First-principles data

TaNb5W2 [I4/mmm], (100) surface, 4.6 Å film by r²SCAN -> calculated band-gap energy 0.0 eV
Pd2Pt8Rh (001) [No. 12], film thickness 11.9 Å by HSE06 -> calculated band-gap energy 0.0 eV
FeTa5 (110) [No. 123], film thickness 9.0 Å by HSE06 -> calculated band-gap energy 0.0 eV
Zn2MnN3 (100) [No. 36], film thickness 14.1 Å by WC (remark: not the ground state) -> calculated band-gap energy 0.0 eV
GaNiO3 [No. 148] by HSE03 (remark: doubtful) -> calculated band-gap energy 0.7 eV
CuAg2 (101) [No. 129], film thickness 8.2 Å by HSE06 -> calculated band-gap energy 0.0 eV
IrRhCoAl3 [P4mm], (110) surface, 6.2 Å film by LDA -> calculated band-gap energy 0.0 eV
ScK3H4F2 [No. 2] by GW (G0W0 from r²SCAN) -> calculated band-gap energy 6.4 eV
K2TlBr3 [Immm], (010) surface, 13.1 Å film by HSE06 -> calculated band-gap energy 4.8 eV
Ir4Mn (001) [No. 87], film thickness 7.6 Å by BLYP (remark: not the ground state) -> calculated band-gap energy 0.0 eV
BeHg3TeS3 [R3m] by HSE06 -> calculated band-gap energy 1.3 eV
IrP2 (010) [No. 14], film thickness 14.5 Å by HISS -> calculated band-gap energy 0.5 eV; vs experimental value: bulk IrP2 (arsenopyrite, P21/c): optical gap 1.0 eV (powder, 295 K, approximate, diffuse reflectance)